First-principles data

Task: estimate the rev-vdW-DF2 result for the elementary step BBB* + * → B2* + B* on Ru(0001) (remark: this method missed its lab check).
Answer: activation energy (Ea) relative to the adsorbed reactant state 0.82 eV

Q: What does optB88-vdW//rev-vdW-DF2 give for the SiH3SiH2* → SiH3* + SiH2* reaction on silicon-terminated MnP-type RhSi(011) (axes b < a < c) (remark: the same calculation in rev-vdW-DF2 missed its lab check; an adsorbate has partly split; the saddle has no imaginary mode on a rigid slab; the saddle is mainly another motion than the bond's breaking)?
A: The activation energy (Ea) relative to the adsorbed reactant state is 0.46 eV.

Q: What does RPBE//rev-vdW-DF2 give for OH* dissociation to H* and O* on the Mo(111) surface?
A: The activation energy (Ea) relative to the adsorbed reactant state is 1.01 eV.

Q: What does RPBE//rev-vdW-DF2 give for dissociation of adsorbed CH3C(CH2)NC(CH3)NCCH2 into adsorbed CH2C(CH2)NC(CH3)NCCH2 and an adsorbed H atom on Ni-terminated δ-Ni2Si(100) (axes b < a < c)?
A: The activation energy (Ea) relative to the adsorbed reactant state is 0.87 eV and the apparent activation energy relative to the gas-phase reactant is -0.56 eV.

Task: estimate the optB88-vdW//rev-vdW-DF2 result for the reaction Rh(acac)3* → Rh(CH3C(O)CHC(CH2)O)(acac)2* + H* on Rh(111) precovered with 10.2 Si per nm² (1.57 nm² cell, acac: acetylacetonate) (remark: the same calculation in rev-vdW-DF2 missed its lab check on clean surfaces' barriers; the barrier may be too high, as the path starts above the reactants' lowest state; the surface itself rearranges).
Answer: activation energy (Ea) relative to the adsorbed reactant state 1.11 eV, apparent activation energy relative to the gas-phase reactant -1.03 eV and transition-state destabilisation relative to the clean surface, both energies referenced to the gas (positive = less stable) 0.99 eV

Q: What does optB88-vdW//rev-vdW-DF2 give for splitting of chemisorbed CH3CH into adsorbed CH3C and a hydrogen adatom on Al-terminated Al3Ti(110) (remark: the same calculation in rev-vdW-DF2 missed its lab check)?
A: The activation energy (Ea) relative to the adsorbed reactant state is 0.52 eV.

Task: estimate the RPBE//rev-vdW-DF2 result for the CHCHCHC(a) → CCHCHC(a) + H(a) step on the C49-TiSi2(021) slab terminated by Si (bulk cell with a < c < b).
Answer: activation energy (Ea) relative to the adsorbed reactant state 0.76 eV

Task: estimate the RPBE//rev-vdW-DF2 result for bond cleavage in adsorbed HCO yielding CO* + H* on the Mo/Si termination of tetragonal MoSi2(110).
Answer: activation energy (Ea) relative to the adsorbed reactant state 0.81 eV

Task: estimate the optB88-vdW//rev-vdW-DF2 result for the reaction CH3CH2CH2* → CH3CHCH2* + H* on Al/Co-terminated CoAl(110) (remark: the same calculation in rev-vdW-DF2 missed its lab check).
Answer: activation energy (Ea) relative to the adsorbed reactant state 0.21 eV

Q: What does RPBE//rev-vdW-DF2 give for Ta(CH3O)3(NH2)* → Ta(CH3OH)(CH3O)2(NH)* on the N-terminated ε-TaN(10-11) surface?
A: The activation energy (Ea) relative to the adsorbed reactant state is 1.20 eV.

Task: estimate the RPBE//rev-vdW-DF2 result for splitting of chemisorbed CH3NH into adsorbed CH2NH and a hydrogen adatom on Al-terminated RuAl(100).
Answer: activation energy (Ea) relative to the adsorbed reactant state 1.35 eV

Task: estimate the RPBE//rev-vdW-DF2 result for the elementary step W(CH3)3* + * → W(CH3)2* + CH3* on W(110).
Answer: activation energy (Ea) relative to the adsorbed reactant state 0.22 eV

Q: What does rev-vdW-DF2 give for the reaction cyclo[CH2CH2CH2CH2CH2CH2]* → cyclo[CH2CH2CH2CH2CH2CH]* + H* on Al-terminated γ-TiAl(110) (remark: this method missed its lab check)?
A: The activation energy (Ea) relative to the adsorbed reactant state is 1.48 eV and the apparent activation energy relative to the gas-phase reactant is 1.09 eV.

Q: What does optB88-vdW//rev-vdW-DF2 give for the reaction CH3CHCH2N(CH3)CH3* → CH3CHCH2* + N(CH3)2* on Al-terminated θ-CuAl2(001) (remark: the same calculation in rev-vdW-DF2 missed its lab check)?
A: The activation energy (Ea) relative to the adsorbed reactant state is 1.03 eV.

Q: What does RPBE//rev-vdW-DF2 give for the reaction Mo(HBr)(NH2)* → Mo(NH2)* + HBr* on Mo/N-terminated β-Mo2N(001)?
A: The activation energy (Ea) relative to the adsorbed reactant state is 0.49 eV.

Q: What does rev-vdW-DF2 give for Pt–CH2 bond cleavage in adsorbed Pt(CH2), giving Pt* + CH2*, on Pt(111) (remark: this method missed its lab check)?
A: The activation energy (Ea) relative to the adsorbed reactant state is 0.74 eV.

Q: What does optB88-vdW//rev-vdW-DF2 give for CH2* → CH* + H* on Ni/Si-terminated NiSi(111) (remark: the same calculation in rev-vdW-DF2 missed its lab check)?
A: The activation energy (Ea) relative to the adsorbed reactant state is 1.30 eV.

Task: estimate the rev-vdW-DF2 result for *Co(CO)3(NO) → *Co(CO)3 + *NO on the Si-terminated (111) facet of CoSi2 (remark: this method missed its lab check; the path may rise further; only an estimate, as no saddle converged).
Answer: activation energy (Ea) relative to the adsorbed reactant state 0.45 eV and apparent activation energy relative to the gas-phase reactant 0.06 eV

Q: What does r2SCAN+rVV10//rev-vdW-DF2 give for the reaction TiCpCl* → TiCl* + (Cp)* on N/Ti-terminated TiN(100) (remark: the same calculation in rev-vdW-DF2 missed its lab check)?
A: The activation energy (Ea) relative to the adsorbed reactant state is 2.25 eV.

Q: What does RPBE//rev-vdW-DF2 give for the reaction Hf(NH)I3* → Hf(HI)NI2* on Hf/N-terminated HfN(100) (remark: the program warned about an electronic state; the top lies below the separated reactants or products)?
A: The activation energy (Ea) relative to the adsorbed reactant state is 2.90 eV.

Q: What does rev-vdW-DF2 give for splitting of chemisorbed CH3CH2CH2 into adsorbed CH3CH2CH and a hydrogen adatom on Al-terminated Al3Ta(110) (remark: this method missed its lab check)?
A: The activation energy (Ea) relative to the adsorbed reactant state is 1.54 eV.

Q: What does RPBE//rev-vdW-DF2 give for the reaction CHCC(C)CHCHC* → CCHCHC(C)CC* + H* on Ir(211)?
A: The activation energy (Ea) relative to the adsorbed reactant state is 0.99 eV.

Task: estimate the RPBE//rev-vdW-DF2 result for the elementary step CH3NHCH2CH* + * → CH3NHCH2C* + H* on Ni(111).
Answer: activation energy (Ea) relative to the adsorbed reactant state 0.44 eV

Q: What does optB88-vdW//rev-vdW-DF2 give for scission of SiF3I* into SiF3* and I* on the (011) face of PtSi terminated by Si (axes b < a < c) (remark: the same calculation in rev-vdW-DF2 missed its lab check)?
A: The activation energy (Ea) relative to the adsorbed reactant state is 0.34 eV and the apparent activation energy relative to the gas-phase reactant is -0.11 eV.

Task: estimate the rev-vdW-DF2 result for SiI2(ads) → SiI(ads) + I(ads) on Si-terminated tetragonal WSi2(112) (remark: this method missed its lab check; a pose with a barely broken bond is lower; the saddle is mainly another motion than the bond's breaking).
Answer: activation energy (Ea) relative to the adsorbed reactant state 0.05 eV

Task: estimate the optB88-vdW//rev-vdW-DF2 result for the reaction AlH2(Me-amd)* → AlH(Me-amd)* + H* on Al/Ir-terminated IrAl(110) (Me-amd: N,N'-dimethylacetamidinate) (remark: the same calculation in rev-vdW-DF2 missed its lab check; a bond is so stretched that an adsorbate may be little more than its pieces).
Answer: activation energy (Ea) relative to the adsorbed reactant state 0.18 eV

Task: estimate the r2SCAN+rVV10//rev-vdW-DF2 result for CH3C* → CH3* + C* on Co(0001) (remark: the same calculation in rev-vdW-DF2 missed its lab check).
Answer: activation energy (Ea) relative to the adsorbed reactant state 1.93 eV

Q: What does r2SCAN+rVV10//rev-vdW-DF2 give for Me-amd loss from adsorbed Al(Me-amd)(CH3), giving Al(CH3)* + Me-amd*, on Al/Ni-terminated NiAl(110) (Me-amd: N,N'-dimethylacetamidinate) (remark: the same calculation in rev-vdW-DF2 missed its lab check; DFT didn't follow the whole path)?
A: The activation energy (Ea) relative to the adsorbed reactant state is 0.48 eV.